Simulation summary

Q: What does collision-limit rate theory on PBE0-D3(BJ)//ωB97X-D3(BJ) give for the homogeneous gas-phase protolytic reaction between In(NH$_{2}$)Cl$_{2}$ and NH$_{3}$ producing In(NH$_{2}$)$_{2}$Cl and HCl (remark: the same calculation in ωB97M-V missed its lab check on rates; no saddle was found, and the real rate may be far lower)?
A: The log10 of an upper bound on the rate constant in cm³ molecule⁻¹ s⁻¹ (100 °C, high-pressure limit) is -23.5, the log10 of an upper bound on the rate constant in cm³ molecule⁻¹ s⁻¹ (200 °C, high-pressure limit) is -20.4, the log10 of an upper bound on the rate constant in cm³ molecule⁻¹ s⁻¹ (300 °C, high-pressure limit) is -18.4 and the log10 of an upper bound on the rate constant in cm³ molecule⁻¹ s⁻¹ (400 °C, high-pressure limit) is -16.9.

Q: What does collision theory for hard spheres 5 Å across give for the gas-phase abstraction Ni(Me-amd)2 + OH → Ni(CH3NC(CH3)NCH2)(Me-amd) + H2O (Me-amd: N,N'-dimethylacetamidinate) (remark: not checked against measurements; no saddle was found, and the real rate may be far lower)?
A: The log10 of an upper bound on the rate constant in cm³ molecule⁻¹ s⁻¹ (100 °C, high-pressure limit) is -9.3, the log10 of an upper bound on the rate constant in cm³ molecule⁻¹ s⁻¹ (200 °C, high-pressure limit) is -9.2, the log10 of an upper bound on the rate constant in cm³ molecule⁻¹ s⁻¹ (300 °C, high-pressure limit) is -9.2 and the log10 of an upper bound on the rate constant in cm³ molecule⁻¹ s⁻¹ (400 °C, high-pressure limit) is -9.1.

Task: estimate the collision theory for hard spheres 5 Å across result for the oxidative addition reaction Mo(C$_{6}$H$_{6}$)(CO)$_{2}$ + Si$_{2}$H$_{6}$ → Mo(C$_{6}$H$_{6}$)(SiH$_{3}$)$_{2}$(CO)$_{2}$ in the gas phase (remark: not checked against measurements; no saddle was found, and the real rate may be far lower; may be far slower at low pressure).
Answer: log10 of an upper bound on the rate constant in cm³ molecule⁻¹ s⁻¹ (100 °C, high-pressure limit) -9.5, log10 of an upper bound on the rate constant in cm³ molecule⁻¹ s⁻¹ (200 °C, high-pressure limit) -9.4, log10 of an upper bound on the rate constant in cm³ molecule⁻¹ s⁻¹ (300 °C, high-pressure limit) -9.4 and log10 of an upper bound on the rate constant in cm³ molecule⁻¹ s⁻¹ (400 °C, high-pressure limit) -9.4

Task: estimate the collision-limit rate theory on ωB97M-V//ωB97X-D3(BJ) result for the gas-phase insertion ScCp2Cl + SiF2 → Sc(SiClF2)Cp2 (remark: this method missed its lab check on rates; no saddle was found, and the real rate may be far lower; may be far slower at low pressure; the bond is only partly broken in the product).
Answer: log10 of an upper bound on the rate constant in cm³ molecule⁻¹ s⁻¹ (100 °C, high-pressure limit) -9.5, log10 of an upper bound on the rate constant in cm³ molecule⁻¹ s⁻¹ (200 °C, high-pressure limit) -9.5, log10 of an upper bound on the rate constant in cm³ molecule⁻¹ s⁻¹ (300 °C, high-pressure limit) -9.4 and log10 of an upper bound on the rate constant in cm³ molecule⁻¹ s⁻¹ (400 °C, high-pressure limit) -9.5

Task: estimate the collision theory for hard spheres 5 Å across result for the oxidative addition reaction Ru(CO)$_{3}$ + H$_{2}$S → RuH(SH)(CO)$_{3}$ in the gas phase (remark: not checked against measurements; no saddle was found, and the real rate may be far lower; may be far slower at low pressure).
Answer: log10 of an upper bound on the rate constant in cm³ molecule⁻¹ s⁻¹ (100 °C, high-pressure limit) -9.4, log10 of an upper bound on the rate constant in cm³ molecule⁻¹ s⁻¹ (200 °C, high-pressure limit) -9.3, log10 of an upper bound on the rate constant in cm³ molecule⁻¹ s⁻¹ (300 °C, high-pressure limit) -9.3 and log10 of an upper bound on the rate constant in cm³ molecule⁻¹ s⁻¹ (400 °C, high-pressure limit) -9.3

Task: estimate the collision-limit rate theory on ωB97M-V//ωB97X-D3(BJ) result for the gas-phase reaction Zr(N(CH$_{3}$)$_{2}$)4 + Al(CH$_{3}$)$_{3}$ → Zr(N(CH$_{3}$)$_{2}$)3(CH$_{3}$) + Al(N(CH$_{3}$)$_{2}$)(CH$_{3}$)$_{2}$ (remark: not checked against measurements; no saddle was found, and the real rate may be far lower; the pair may be trapped as a complex).
Answer: log10 of an upper bound on the rate constant in cm³ molecule⁻¹ s⁻¹ (100 °C, high-pressure limit) -10.4, log10 of an upper bound on the rate constant in cm³ molecule⁻¹ s⁻¹ (200 °C, high-pressure limit) -10.2, log10 of an upper bound on the rate constant in cm³ molecule⁻¹ s⁻¹ (300 °C, high-pressure limit) -10.0 and log10 of an upper bound on the rate constant in cm³ molecule⁻¹ s⁻¹ (400 °C, high-pressure limit) -9.9

Q: What does collision-limit rate theory on r2SCAN-D4//ωB97X-D3(BJ) give for the homogeneous gas-phase protolytic reaction between AlF$_{3}$ and CH$_{3}$CH$_{2}$OH producing Al(CH$_{3}$CH$_{2}$O)F$_{2}$ and HF (remark: the same calculation in ωB97M-V missed its lab check on rates; no saddle was found, and the real rate may be far lower; the pair may be trapped as a complex)?
A: The log10 of an upper bound on the rate constant in cm³ molecule⁻¹ s⁻¹ (100 °C, high-pressure limit) is -15.3, the log10 of an upper bound on the rate constant in cm³ molecule⁻¹ s⁻¹ (200 °C, high-pressure limit) is -14.1, the log10 of an upper bound on the rate constant in cm³ molecule⁻¹ s⁻¹ (300 °C, high-pressure limit) is -13.3 and the log10 of an upper bound on the rate constant in cm³ molecule⁻¹ s⁻¹ (400 °C, high-pressure limit) is -12.7.

Task: estimate the collision-limit rate theory on CCSD(T)//ωB97X-D3(BJ) result for the homogeneous gas-phase protolytic reaction between Al(CH$_{3}$)$_{2}$Cl and CH$_{3}$CH$_{2}$OH producing Al(CH$_{3}$CH$_{2}$O)(CH$_{3}$)$_{2}$ and HCl (remark: the same calculation in ωB97M-V missed its lab check on rates; no saddle was found, and the real rate may be far lower).
Answer: log10 of an upper bound on the rate constant in cm³ molecule⁻¹ s⁻¹ (100 °C, high-pressure limit) -13.9, log10 of an upper bound on the rate constant in cm³ molecule⁻¹ s⁻¹ (200 °C, high-pressure limit) -13.2, log10 of an upper bound on the rate constant in cm³ molecule⁻¹ s⁻¹ (300 °C, high-pressure limit) -12.7 and log10 of an upper bound on the rate constant in cm³ molecule⁻¹ s⁻¹ (400 °C, high-pressure limit) -12.3

Task: estimate the collision-limit rate theory on r2SCAN-D4//ωB97X-D3(BJ) result for the gas-phase ligand exchange Mo((CH3)3CN)2Cl2 + BH3 → MoH((CH3)3CN)2Cl + BH2Cl (remark: not checked against measurements; no saddle was found, and the real rate may be far lower; the pair may be trapped as a complex).
Answer: log10 of an upper bound on the rate constant in cm³ molecule⁻¹ s⁻¹ (100 °C, high-pressure limit) -12.5, log10 of an upper bound on the rate constant in cm³ molecule⁻¹ s⁻¹ (200 °C, high-pressure limit) -11.5, log10 of an upper bound on the rate constant in cm³ molecule⁻¹ s⁻¹ (300 °C, high-pressure limit) -10.9 and log10 of an upper bound on the rate constant in cm³ molecule⁻¹ s⁻¹ (400 °C, high-pressure limit) -10.5

Q: What does collision-limit rate theory on PW6B95-D3(BJ)//ωB97X-D3(BJ) give for the vapor-phase conversion of AlH$_{2}$Cl and BH$_{3}$ into AlH$_{3}$ and BH$_{2}$Cl by exchange of ligands (remark: not checked against measurements; no saddle was found, and the real rate may be far lower; the pair may be trapped as a complex)?
A: The log10 of an upper bound on the rate constant in cm³ molecule⁻¹ s⁻¹ (100 °C, high-pressure limit) is -17.9, the log10 of an upper bound on the rate constant in cm³ molecule⁻¹ s⁻¹ (200 °C, high-pressure limit) is -16.0, the log10 of an upper bound on the rate constant in cm³ molecule⁻¹ s⁻¹ (300 °C, high-pressure limit) is -14.8 and the log10 of an upper bound on the rate constant in cm³ molecule⁻¹ s⁻¹ (400 °C, high-pressure limit) is -14.0.

Task: estimate the collision-limit rate theory on PBE0-D3(BJ)//ωB97X-D3(BJ) result for the vapor-phase conversion of ScHCl$_{2}$ and SiH$_{4}$ into ScH$_{2}$Cl and SiH$_{3}$Cl by exchange of ligands (remark: not checked against measurements; no saddle was found, and the real rate may be far lower).
Answer: log10 of an upper bound on the rate constant in cm³ molecule⁻¹ s⁻¹ (100 °C, high-pressure limit) -28.7, log10 of an upper bound on the rate constant in cm³ molecule⁻¹ s⁻¹ (200 °C, high-pressure limit) -24.4, log10 of an upper bound on the rate constant in cm³ molecule⁻¹ s⁻¹ (300 °C, high-pressure limit) -21.6 and log10 of an upper bound on the rate constant in cm³ molecule⁻¹ s⁻¹ (400 °C, high-pressure limit) -19.6

Task: estimate the collision-limit rate theory on CCSD(T)//ωB97X-D3(BJ) result for the homogeneous gas-phase protolytic reaction between Hf(NH$_{2}$)$_{2}$Cl$_{2}$ and NH$_{3}$ producing Hf(NH$_{2}$)$_{3}$Cl and HCl (remark: the same calculation in ωB97M-V missed its lab check on rates; no saddle was found, and the real rate may be far lower).
Answer: log10 of an upper bound on the rate constant in cm³ molecule⁻¹ s⁻¹ (100 °C, high-pressure limit) -22.4, log10 of an upper bound on the rate constant in cm³ molecule⁻¹ s⁻¹ (200 °C, high-pressure limit) -19.6, log10 of an upper bound on the rate constant in cm³ molecule⁻¹ s⁻¹ (300 °C, high-pressure limit) -17.8 and log10 of an upper bound on the rate constant in cm³ molecule⁻¹ s⁻¹ (400 °C, high-pressure limit) -16.4

Task: estimate the collision-limit rate theory on r2SCAN-D4//ωB97X-D3(BJ) result for the gas-phase ligand exchange SiH(N(CH3)2)3 + AlCl3 → SiHCl(N(CH3)2)2 + Al(N(CH3)2)Cl2 (remark: not checked against measurements; no saddle was found, and the real rate may be far lower; the pair may be trapped as a complex; a second search found a slower path, over a saddle).
Answer: log10 of an upper bound on the rate constant in cm³ molecule⁻¹ s⁻¹ (100 °C, high-pressure limit) -9.9, log10 of an upper bound on the rate constant in cm³ molecule⁻¹ s⁻¹ (200 °C, high-pressure limit) -9.8, log10 of an upper bound on the rate constant in cm³ molecule⁻¹ s⁻¹ (300 °C, high-pressure limit) -9.7 and log10 of an upper bound on the rate constant in cm³ molecule⁻¹ s⁻¹ (400 °C, high-pressure limit) -9.6